{"formula": "S-substituted GaAs (F-43m, 3.7% S occupancy on the As site, 8.1×10²⁰ cm⁻³)", "case": "periodically repeated neutral dopants, lattice constants fixed at the undoped r2SCAN values", "xc": "r2SCAN meta-GGA", "remark": "not checked against measurements; rough, as the carriers share unlike valleys", "computed change in Eg due only to the lattice strain from the dopants [eV]": -0.028}
{"formula": "germanium (space group Fd-3m) substitutionally doped with silicon to 8.1×10²⁰ atoms/cm³ (1.85 atomic percent)", "case": "periodically repeated neutral dopants, lattice constants fixed at the undoped r2SCAN values", "xc": "r2SCAN meta-GGA", "remark": "not checked against measurements", "computed change in Eg due only to the lattice strain from the dopants [eV]": 0.009}
{"formula": "crystalline germanium (Fd-3m) doped to 1.4×10²¹ cm⁻³ with substitutional indium (3.12 atomic percent)", "case": "periodically repeated neutral dopants, lattice constants fixed at the undoped r2SCAN values", "xc": "r2SCAN meta-GGA", "remark": "not checked against measurements", "computed change in Eg due only to the lattice strain from the dopants [eV]": -0.050}
{"formula": "silicon (space group Fd-3m) substitutionally doped with carbon to 3.9×10²⁰ atoms/cm³ (0.781 atomic percent)", "case": "periodically repeated neutral dopants, lattice constants fixed at the undoped r2SCAN values", "xc": "r2SCAN meta-GGA", "remark": "not checked against measurements", "computed change in Eg due only to the lattice strain from the dopants [eV]": -0.016}
{"formula": "crystalline silicon (Fd-3m) doped to 1.5×10²¹ cm⁻³ with substitutional boron (3.12 atomic percent)", "case": "periodically repeated neutral dopants, lattice constants fixed at the undoped r2SCAN values", "xc": "r2SCAN meta-GGA", "remark": "not checked against measurements", "computed change in Eg due only to the lattice strain from the dopants [eV]": -0.046}
{"formula": "F-43m phase of GaAs with S-for-As substitution at 6.25% of the As positions (doping level 1.4×10²¹ cm⁻³)", "case": "periodically repeated neutral dopants, lattice constants fixed at the undoped r2SCAN values", "xc": "r2SCAN meta-GGA", "remark": "not checked against measurements; rough, as the carriers share unlike valleys", "computed change in Eg due only to the lattice strain from the dopants [eV]": -0.045}
{"formula": "silicon (space group Fd-3m) substitutionally doped with bismuth to 2.3×10²⁰ atoms/cm³ (0.463 atomic percent)", "case": "periodically repeated neutral dopants, lattice constants fixed at the undoped r2SCAN values", "xc": "r2SCAN meta-GGA", "remark": "not checked against measurements", "computed change in Eg due only to the lattice strain from the dopants [eV]": 0.005}
{"formula": "germanium (space group Fd-3m) substitutionally doped with gallium to 8.1×10²⁰ atoms/cm³ (1.85 atomic percent)", "case": "periodically repeated neutral dopants, lattice constants fixed at the undoped r2SCAN values", "xc": "r2SCAN meta-GGA", "remark": "not checked against measurements", "computed change in Eg due only to the lattice strain from the dopants [eV]": 0.000}
{"formula": "C-substituted GaAs (F-43m, 3.12% C occupancy on the As site, 6.9×10²⁰ cm⁻³)", "case": "periodically repeated neutral dopants, lattice constants fixed at the undoped r2SCAN values", "xc": "r2SCAN meta-GGA", "remark": "not checked against measurements", "computed change in Eg due only to the lattice strain from the dopants [eV]": 0.148}
{"formula": "Te-substituted GaAs (F-43m, 3.7% Te occupancy on the As site, 8.1×10²⁰ cm⁻³)", "case": "periodically repeated neutral dopants, lattice constants fixed at the undoped r2SCAN values", "xc": "r2SCAN meta-GGA", "remark": "not checked against measurements; rough, as the carriers share unlike valleys", "computed change in Eg due only to the lattice strain from the dopants [eV]": -0.137}
{"formula": "silicon (space group Fd-3m) substitutionally doped with gallium to 3.9×10²⁰ atoms/cm³ (0.781 atomic percent)", "case": "periodically repeated neutral dopants, lattice constants fixed at the undoped r2SCAN values", "xc": "r2SCAN meta-GGA", "remark": "not checked against measurements", "computed change in Eg due only to the lattice strain from the dopants [eV]": 0.002}
{"formula": "germanium (space group Fd-3m) substitutionally doped with tellurium to 2.0×10²⁰ atoms/cm³ (0.463 atomic percent)", "case": "periodically repeated neutral dopants, lattice constants fixed at the undoped r2SCAN values", "xc": "r2SCAN meta-GGA", "remark": "not checked against measurements", "computed change in Eg due only to the lattice strain from the dopants [eV]": -0.018}
{"formula": "F-43m phase of GaAs with B-for-Ga substitution at 6.25% of the Ga positions (doping level 1.4×10²¹ cm⁻³)", "case": "periodically repeated neutral dopants, lattice constants fixed at the undoped r2SCAN values", "xc": "r2SCAN meta-GGA", "remark": "not checked against measurements", "computed change in Eg due only to the lattice strain from the dopants [eV]": 0.231}
{"formula": "crystalline germanium (Fd-3m) doped to 1.4×10²¹ cm⁻³ with substitutional boron (3.12 atomic percent)", "case": "periodically repeated neutral dopants, lattice constants fixed at the undoped r2SCAN values", "xc": "r2SCAN meta-GGA", "remark": "not checked against measurements", "computed change in Eg due only to the lattice strain from the dopants [eV]": 0.100}
{"formula": "silicon (space group Fd-3m) substitutionally doped with aluminum to 2.3×10²⁰ atoms/cm³ (0.463 atomic percent)", "case": "periodically repeated neutral dopants, lattice constants fixed at the undoped r2SCAN values", "xc": "r2SCAN meta-GGA", "remark": "not checked against measurements", "computed change in Eg due only to the lattice strain from the dopants [eV]": 0.002}
{"formula": "germanium (space group Fd-3m) substitutionally doped with antimony to 6.8×10²⁰ atoms/cm³ (1.56 atomic percent)", "case": "periodically repeated neutral dopants, lattice constants fixed at the undoped r2SCAN values", "xc": "r2SCAN meta-GGA", "remark": "not checked against measurements; rough, as the carriers share unlike valleys", "computed change in Eg due only to the lattice strain from the dopants [eV]": -0.043}